Calculated properties

Calculations on O diffusing along the (11$\bar{2}$2)[1$\bar{1}$00] STGB of hcp Ru with r2SCAN (remark: this method missed its lab check) yield a solute segregation energy from the preferred site in bulk ruthenium (negative for binding) of -0.67 eV.